First-principles data

At the r²SCAN+rVV10 level, the reaction La-O + H2 → La-H + H-O of one molecule with one La-O bond in LaAlO3 (amorphous) (at one 2.68 Å bond picked as typical, with the attacked La bonded to 6 O, and the leaving O to 1 Al and 3 La at angles of 92°, 100° and 141° to the bond) (remark: not checked against measurements; a learned potential made the glass; other bonds change too; the search is unsure in glasses with a metal) shows an E(pre-reaction complex) − E(empty glass) − E(free molecule) of 0.87 eV.
At the PBE0-D3(BJ) on r²SCAN+rVV10 geometries level, the reaction Si-O + HF → Si-F + H-O of one molecule with one Si-O bond in amorphous CaMgSi2O6 (at one 1.65 Å bond picked as typical, with the attacked Si bonded to 4 O, and the leaving O to 2 Si at an angle of 121° to the bond) (remark: not checked against measurements; a learned potential made the glass; other bonds change too; the search is unsure in glasses with a metal) shows an E(pre-reaction complex) − E(empty glass) − E(free molecule) of -0.70 eV.
At the rev-vdW-DF2 on r²SCAN+rVV10 geometries level, the reaction Si-O + H2S → Si-SH + H-O of one molecule with one Si-O bond in La2Si2O7 (amorphous) (at one 1.66 Å bond picked as typical, with the attacked Si bonded to 4 O, and the leaving O to 2 Si at an angle of 118° to the bond) (remark: not checked against measurements; a learned potential made the glass; other bonds change too; the search is unsure in glasses with a metal) shows an E(pre-reaction complex) − E(empty glass) − E(free molecule) of 1.56 eV.
According to r²SCAN+rVV10, the reaction Ge-Ge + H2 → Ge-H + H-Ge of one molecule with one Ge-Ge bond in GeSe (amorphous) (at one 2.55 Å bond picked as typical, with the attacked Ge bonded to 2 Se and 2 Ge, and the leaving Ge to 3 Se and 1 Ge at angles of 105°, 115° and 132° to the bond) (remark: not checked against measurements; a learned potential made the glass; includes a lasting rearrangement of the glass) has an E(pre-reaction complex) − E(empty glass) − E(free molecule) of 0.47 eV.